DFT results

* LaPd3Pt2 in P6/mmm: r2SCAN meta-GGA Fermi-level DOS projected onto La 5d orbitals (per eV per La atom) 0.18, Fermi-level DOS projected onto La 4f orbitals (per eV per La atom) 0.044, Fermi-level DOS projected onto Pd 4d orbitals (per eV per Pd atom) 0.89, Fermi-level DOS projected onto Pt 5d orbitals (per eV per Pt atom) 0.64
* Mg5In2Sn in Immm: r2SCAN meta-GGA Sn 5p electron count per atom (filled states) 3.8, mean energy of the filled tin 5p states measured from the Fermi level -2.77 eV
* Ca2Zn4InGa3 in P-4m2: r2SCAN meta-GGA average interband ε₂ between 800 and 2500 nm 18
* SrAgF6 in R-3m: r2SCAN meta-GGA Ag 4d electron count per atom (filled states) 8.6, mean energy of the filled silver 4d states measured from the Fermi level -5.19 eV, F 2p electron count per atom (filled states) 5.6, mean energy of the filled fluorine 2p states measured from the Fermi level -2.94 eV